Simulation summary

r2SCAN predicts that Re2Fe7 (space group P-3m1) has a G-modulus of 112 GPa and a Young's modulus of 289 GPa.
r2SCAN gives Fe₂GaSi (space group P4/mmm, No. 123) a G-modulus of 124 GPa and a Young's modulus of 316 GPa.
r2SCAN gives Nb4GaB (space group P4/mcc) a G-modulus of 118 GPa and a Young's modulus of 294 GPa.
r2SCAN+rVV10 gives C₆H₉AsO₆ (arsenic(III) acetate) (space group R3c, No. 161) a G-modulus of 4 GPa and a Young's modulus of 12 GPa.
r2SCAN predicts that Ba2Au3Zn (space group Pmm2) has a G-modulus of 16 GPa and a Young's modulus of 42 GPa.
r2SCAN+rVV10 predicts that La₃MnGaSe₇ (space group P6₃, No. 173) has a G-modulus of 26 GPa and a Young's modulus of 66 GPa.
r2SCAN predicts that CsSrI3 (space group Cmcm) has a G-modulus of 6 GPa and a Young's modulus of 16 GPa.
r2SCAN predicts that PdPt31S32 (space group Immm) has a G-modulus of 35 GPa and a Young's modulus of 98 GPa.
r2SCAN+rVV10 gives ThSi (thorium monosilicide) (space group Pnma, No. 62) a G-modulus of 40 GPa and a Young's modulus of 107 GPa.
r2SCAN+rVV10 predicts that Sr2Ca2P3 (space group C2/m) has a G-modulus of 25 GPa and a Young's modulus of 63 GPa.
r2SCAN gives Sc₅Cu₂ (space group I4/mmm, No. 139) a G-modulus of 38 GPa and a Young's modulus of 97 GPa.
r2SCAN gives Zr₂TaC₃ (space group Pnma, No. 62) a G-modulus of 201 GPa and a Young's modulus of 481 GPa.
r2SCAN gives Zr₆Ti₄Al₃Sb₃ (space group P6̄2m, No. 189) a G-modulus of 67 GPa and a Young's modulus of 169 GPa.
PBEsol predicts that Ca₂Co₃O₈ (space group C2/m, No. 12) has a G-modulus of 56 GPa and a Young's modulus of 150 GPa.
r2SCAN+rVV10 gives MgZnO2 (space group I-42d) a G-modulus of 44 GPa and a Young's modulus of 120 GPa.
r2SCAN+U+rVV10 gives Cu₇TiV₈O₃₂ (space group P1, No. 1) a G-modulus of 43 GPa and a Young's modulus of 113 GPa.